| compound | symmetry | system | functional | remark | result |
|---|---|---|---|---|---|
| AlAuV$_{4}$C$_{2}$(11-20) surface | P-6m2 | film thickness 7.2 Å | EV93 | - | density of electronic states g(E) within roughly 0.2 eV on either side of the Fermi level 0.802 states/eV per atom |
| AgPt$_{4}$ | I4/m | - | HSE06 hybrid DFT | - | density of electronic states g(E) within roughly 0.2 eV on either side of the Fermi level 0.653 states/eV per atom |
| PtSi2 | Pnnm | (001) surface, 12.5 Å film | r2SCAN+SOC | - | density of electronic states g(E) within roughly 0.2 eV on either side of the Fermi level 0.459 states/eV per atom |
| Sc2Sb | P4/nmm | (101) surface, 3.7 Å film | HISS+SOC | - | density of electronic states g(E) within roughly 0.2 eV on either side of the Fermi level 0.889 states/eV per atom |
| Ta7Rh6 | R-3m | (10-11) surface, 8.8 Å film | r2SCAN meta-GGA | - | density of electronic states g(E) within roughly 0.2 eV on either side of the Fermi level 1.065 states/eV per atom |
| Ga$_{2}$Pd$_{2}$YBa(11-20) surface | P-3m1 | film thickness 4.5 Å | r2SCAN meta-GGA | - | density of electronic states g(E) within roughly 0.2 eV on either side of the Fermi level 0.835 states/eV per atom |
| Co2PtNi8 | C2/m | (001) surface, 5.4 Å film | r2SCAN meta-GGA | - | density of electronic states g(E) within roughly 0.2 eV on either side of the Fermi level 1.144 states/eV per atom; spin polarization ratio near the Fermi energy -71.90 %; maximum local spin moment 2.158 μB |
| SnAsSe$_{3}$ | R3m | free-standing 2D crystal, 1L | N12 | - | density of electronic states g(E) within roughly 0.2 eV on either side of the Fermi level 0.558 states/eV per atom |
| PdNi2Zn3 | P4/mmm | (110) surface, 5.9 Å film | HSE06 hybrid DFT | doubtful | density of electronic states g(E) within roughly 0.2 eV on either side of the Fermi level 0.253 states/eV per atom |
| Ru$_{2}$Mg$_{2}$P(100) surface | P4/mbm | film thickness 9.0 Å | r2SCAN meta-GGA | - | density of electronic states g(E) within roughly 0.2 eV on either side of the Fermi level 0.381 states/eV per atom |
| Pd$_{2}$BaSb$_{2}$ | - | (100) surface slab, thickness ≈ 7 Å, Cu substituted for the outermost Pd | HSEsol | doubtful | density of electronic states g(E) within roughly 0.2 eV on either side of the Fermi level 0.385 states/eV per atom |
| Ga$_{3}$ZnY$_{4}$ | Imm2 | - | r2SCAN meta-GGA | - | density of electronic states g(E) within roughly 0.2 eV on either side of the Fermi level 0.755 states/eV per atom |